- NaMgSb (P4/nmm), Te-on-Sb substitution (Te_{Sb}), substituted fraction x = 1/16: DFT-PBEsol substitutional energy -0.1 eV